Calculated properties

MEAM (force field) predicts that Co7Al (Fm-3m) (+1.5% biaxial strain in the (001) plane) has a strain energy per atom of 2.965 meV/atom and a mean in-plane stress σ∥ (positive = tensile) of 2.580 GPa. DFT (r2SCAN) predicts that trigonal LaPtAlO6 (P312) ((10-10) biaxial strain, ε = -2%) has a volume per atom of 12.6 Å3/atom. DFT (LDA) predicts that tetragonal Cs3Cu2I (P4/mmm) (lattice fixed to that of Cs3Au2I) (remark: doubtful: this method may have relaxed the cell to another structure than the given one) has a modulus of rigidity (Hill average) of 8.34 GPa, a Young's modulus (Voigt–Reuss–Hill average) of 21.54 GPa, a C11 of 28.09 GPa, a C12 of 16.28 GPa, a C13 of 7.60 GPa and a C33 of 35.38 GPa. HISS+SOC gives tetragonal Cs2WCl4I2 (I4/mmm) (remark: doubtful) a calculated direct gap Eg,dir of 1.780 eV.